Calculated properties

Compound  Symmetry  Case  Theory  Remark  Result
bixbyite indium sesquioxide  -  As_{O}, charge +3, As relaxed off the site, like an interstitial beside a vacancy, no free-carrier scattering, 1e20 defects/cm³  HSE06 (partly with r2SCAN force constants) + T-matrix and Boltzmann transport  the same calculation in r2SCAN missed its lab check on dopants that give free carriers; the defect's scattering is probably a little low  mean defect scattering rate of 0.5 THz phonons 0.34 ns⁻¹; mean defect scattering rate of 1 THz phonons 7.7 ns⁻¹; mean defect scattering rate of 1.5 THz phonons 110 ns⁻¹; mean defect scattering rate of 2 THz phonons 200 ns⁻¹; mean defect scattering rate of 3 THz phonons 190 ns⁻¹; mean defect scattering rate of 4 THz phonons 180 ns⁻¹
4H-carborundum  -  Cr_{C}, 4H polytype, quasi-cubic (k) C site, neutral, 2 unpaired electrons, Cr relaxed off the site, like an interstitial beside a vacancy, 1e20 defects/cm³  HSE06 (partly with r2SCAN force constants) + T-matrix and Boltzmann transport  the same calculation in r2SCAN missed its lab check; leaves out scattering by the defect's spin or reorientation; from a small supercell, whose images affect the defect strongly  mean defect scattering rate of 2 THz phonons 0.73 ns⁻¹; mean defect scattering rate of 3 THz phonons 5.1 ns⁻¹; mean defect scattering rate of 4 THz phonons 32 ns⁻¹; mean defect scattering rate of 6 THz phonons 330 ns⁻¹; mean defect scattering rate of 8 THz phonons 210 ns⁻¹; mean defect scattering rate of 12 THz phonons 170 ns⁻¹
wurtzite gallium mononitride  -  Re_{Ga}, charge +2, 2 unpaired electrons, no free-carrier scattering, 1e20 defects/cm³  r2SCAN + T-matrix and Boltzmann transport  this method missed its lab check on dopants that give free carriers; the defect's scattering is probably a little low; leaves out scattering by the defect's spin or reorientation  mean defect scattering rate of 1 THz phonons 0.19 ns⁻¹; mean defect scattering rate of 1.5 THz phonons 1.3 ns⁻¹; mean defect scattering rate of 2 THz phonons 6.6 ns⁻¹; mean defect scattering rate of 3 THz phonons 150 ns⁻¹; mean defect scattering rate of 4 THz phonons 73 ns⁻¹; mean defect scattering rate of 6 THz phonons 58 ns⁻¹
wurtzite zinc monoxide  -  Niᵢ, charge +2, 2 unpaired electrons, no free-carrier scattering, 1e20 defects/cm³  PBEsol (partly with r2SCAN force constants) + T-matrix and Boltzmann transport  the same calculation in r2SCAN missed its lab check on dopants that give free carriers; the defect's scattering is probably a little low; leaves out scattering by the defect's spin or reorientation; the longest shear waves are probably too slow  mean defect scattering rate of 0.5 THz phonons 0.040 ns⁻¹; mean defect scattering rate of 1 THz phonons 0.72 ns⁻¹
rhombohedral IGZO  #160  vacancy on the O sublattice, ordered model, (1 Zn + 3 In)-coordinated O site, neutral, 1e20 defects/cm³  r2SCAN + T-matrix and Boltzmann transport  this method missed its lab check; the real, disordered material conducts heat much less well; a lower structure may have been missed; this charge state may not be the stable one  mean defect scattering rate of 0.5 THz phonons 0.090 ns⁻¹; mean defect scattering rate of 1 THz phonons 2.7 ns⁻¹
rutile tin(IV) oxide  -  S_{O}, neutral, 1e20 defects/cm³  r2SCAN + T-matrix and Boltzmann transport  this method missed its lab check  mean defect scattering rate of 1.5 THz phonons 0.85 ns⁻¹; mean defect scattering rate of 2 THz phonons 3.9 ns⁻¹; mean defect scattering rate of 3 THz phonons 72 ns⁻¹; mean defect scattering rate of 4 THz phonons 49 ns⁻¹; mean defect scattering rate of 6 THz phonons 56 ns⁻¹; mean defect scattering rate of 8 THz phonons 78 ns⁻¹
zinc-blende aluminium antimonide  -  Siᵢ, charge +2, no free-carrier scattering, 1e20 defects/cm³  PBEsol (partly with r2SCAN force constants) + T-matrix and Boltzmann transport  the same calculation in r2SCAN missed its lab check on dopants that give free carriers; the defect's scattering is probably a little low  mean defect scattering rate of 0.5 THz phonons 0.064 ns⁻¹; mean defect scattering rate of 1 THz phonons 2.4 ns⁻¹; mean defect scattering rate of 1.5 THz phonons 74 ns⁻¹; mean defect scattering rate of 2 THz phonons 57 ns⁻¹; mean defect scattering rate of 3 THz phonons 110 ns⁻¹
zinc-blende BP  F-43m  interstitial Cl, charge +1, no free-carrier scattering, 1e20 defects/cm³  PBEsol (partly with r2SCAN force constants) + T-matrix and Boltzmann transport  the same calculation in r2SCAN missed its lab check on dopants that give free carriers; from a small supercell, whose images affect the defect strongly  mean defect scattering rate of 1.5 THz phonons 0.10 ns⁻¹; mean defect scattering rate of 2 THz phonons 0.49 ns⁻¹; mean defect scattering rate of 3 THz phonons 110 ns⁻¹; mean defect scattering rate of 4 THz phonons 8.6 ns⁻¹; mean defect scattering rate of 6 THz phonons 110 ns⁻¹; mean defect scattering rate of 8 THz phonons 100 ns⁻¹
wurtzite aluminium nitride  -  Si_{N}, charge +1, 2 unpaired electrons, no free-carrier scattering, 1e20 defects/cm³  r2SCAN + T-matrix and Boltzmann transport  this method missed its lab check on dopants that give free carriers; the defect's scattering is probably a little low; leaves out scattering by the defect's spin or reorientation  mean defect scattering rate of 2 THz phonons 8.6 ns⁻¹; mean defect scattering rate of 3 THz phonons 110 ns⁻¹; mean defect scattering rate of 4 THz phonons 460 ns⁻¹; mean defect scattering rate of 6 THz phonons 190 ns⁻¹; mean defect scattering rate of 8 THz phonons 180 ns⁻¹; mean defect scattering rate of 12 THz phonons 180 ns⁻¹
monoclinic HfO2  P21/c  interstitial Fe, charge +2, 2 unpaired electrons, no free-carrier scattering, 1e20 defects/cm³  r2SCAN + T-matrix and Boltzmann transport  this method missed its lab check on dopants that give free carriers; the defect's scattering is probably a little low; leaves out scattering by the defect's spin or reorientation; the host's anharmonic force constants fit less well than usual  mean defect scattering rate of 1.5 THz phonons 3.7 ns⁻¹; mean defect scattering rate of 2 THz phonons 9.7 ns⁻¹; mean defect scattering rate of 3 THz phonons 57 ns⁻¹; mean defect scattering rate of 4 THz phonons 81 ns⁻¹; mean defect scattering rate of 6 THz phonons 110 ns⁻¹; mean defect scattering rate of 8 THz phonons 92 ns⁻¹
c-elemental silicon  -  Mo_{Si}, charge -1, 1 unpaired electron, no free-carrier scattering, 1e20 defects/cm³  HSE06 (partly with r2SCAN force constants) + T-matrix and Boltzmann transport  the same calculation in r2SCAN missed its lab check on dopants that give free carriers; leaves out scattering by the defect's spin or reorientation; from a small supercell, whose images affect the defect strongly; the force constants are rough  mean defect scattering rate of 1 THz phonons 0.32 ns⁻¹; mean defect scattering rate of 1.5 THz phonons 2.1 ns⁻¹; mean defect scattering rate of 2 THz phonons 14 ns⁻¹; mean defect scattering rate of 3 THz phonons 180 ns⁻¹; mean defect scattering rate of 4 THz phonons 150 ns⁻¹; mean defect scattering rate of 6 THz phonons 110 ns⁻¹
α-gallia  #167  N_{O}, charge +5, N relaxed off the site, like an interstitial beside a vacancy, no free-carrier scattering, 1e20 defects/cm³  HSE06 (partly with r2SCAN force constants) + T-matrix and Boltzmann transport  the same calculation in r2SCAN missed its lab check on dopants that give free carriers; the defect's scattering is probably a little low  mean defect scattering rate of 1.5 THz phonons 26 ns⁻¹; mean defect scattering rate of 2 THz phonons 100 ns⁻¹; mean defect scattering rate of 3 THz phonons 430 ns⁻¹; mean defect scattering rate of 4 THz phonons 270 ns⁻¹; mean defect scattering rate of 6 THz phonons 270 ns⁻¹; mean defect scattering rate of 8 THz phonons 290 ns⁻¹
cubic gallium(III) antimonide  -  Mn_{Ga}, charge -1, 5 unpaired electrons, no free-carrier scattering, 1e20 defects/cm³  PBEsol (partly with r2SCAN force constants) + T-matrix and Boltzmann transport  the same calculation in r2SCAN missed its lab check on dopants that give free carriers; the defect's scattering is probably a little low; leaves out scattering by the defect's spin or reorientation; the host's gap nearly or wholly closes in this functional  mean defect scattering rate of 0.5 THz phonons 0.14 ns⁻¹; mean defect scattering rate of 1 THz phonons 5.6 ns⁻¹; mean defect scattering rate of 1.5 THz phonons 45 ns⁻¹; mean defect scattering rate of 2 THz phonons 33 ns⁻¹; mean defect scattering rate of 3 THz phonons 4.2 ns⁻¹
beta-trisilicon tetranitride  -  Rh_{Si}, charge +1, no free-carrier scattering, 1e20 defects/cm³  HSE06 (partly with r2SCAN force constants) + T-matrix and Boltzmann transport  the same calculation in r2SCAN missed its lab check on dopants that give free carriers; the defect's scattering is probably a little low; this method makes the pure crystal's conductivity far too high  mean defect scattering rate of 2 THz phonons 4.9 ns⁻¹; mean defect scattering rate of 3 THz phonons 220 ns⁻¹; mean defect scattering rate of 4 THz phonons 280 ns⁻¹; mean defect scattering rate of 6 THz phonons 160 ns⁻¹; mean defect scattering rate of 8 THz phonons 160 ns⁻¹; mean defect scattering rate of 12 THz phonons 140 ns⁻¹